Calculated properties

tetragonal MgIn2SnAs4 (space group #121), Sn vacancy (V_Sn), in the growth that favours it most / r2SCAN+rVV10 with HSE06 band edges / formation energy with Fermi level in mid gap: 2.36 eV
hexagonal Ba2(NO3)(OH)3 (space group #189), (20-21) face, terminated by half a plane of OH, with O beneath, from the bulk band edges / HSE06 / ionization energy: 6.56 eV
orthorhombic rubidium metavanadate (space group #57), (1 2 0) face, terminated by 2 O, with O beneath, from the bulk band edges / HSE06 / electron affinity: 3.62 eV
hexagonal Sn5W8O22 (space group #176), small hole polaron / r2SCAN / trapping energy: 0.14 eV / level above valence band: 0.65 eV / distortion energy: 0.51 eV / hopping barrier: 0.09 eV
In0.108Ga0.892P (space group F-43m), random alloy / HSE06 / calculated band gap: 2.26 eV
monoclinic indium gallium zinc oxide (space group #10), F interstitial next to substitutional Hf on the In site (F_i–Hf_In), an ordered alloy / HSE06 (remark: Hf_In–F_i(+2) can rearrange into a lower defect; Hf_In–F_i can rearrange into a lower defect; shallow levels aren't counted) / highest stable charge: 2 e
pyrite-type MgSe2 (space group Pa-3), S on Se's site / r2SCAN with HSE06 band edges / unpaired electrons (charge 0): 0.00 / unpaired electrons (charge -1): 1 / unpaired electrons (charge -2): 0.00
Cd(NH3)2B6O10N2H6 (space group Fdd2), (010) surface, ending in H over 2 H, N, H, H and N / r2SCAN+rVV10 / cleavage energy: 71.0 meV/Å² / tensile surface stress averaged over directions: 0.1 N/m
orthorhombic V2Al5Ge5 (space group #63), (0 0 1) face, Al-terminated, with Ge beneath / r2SCAN / surface energy: 1.09 J/m2
Zr9Mo4O3 (space group P63/mmc), neutral Mo vacancy, site 2a at 0 0 0, Mo-rich / r2SCAN / unrelaxed formation energy: 3.35 eV / change of net moment: 0.0 μB
CsTiF4 (space group P4/nmm), (100) surface, ending in CsF over F, from the bulk band edges / r2SCAN+U / electron affinity: 0.66 eV
orthorhombic SrIn2Se4 (space group #70), substitutional Li on the Sr site (Li_Sr), site 16f at 0.12 0.37 0.12 / r2SCAN+rVV10 with HSE06 band edges (remark: further charges may be stable) / transition level above valence band (0/-1): 0.52 eV / transition level below conduction band (0/-1): 2.03 eV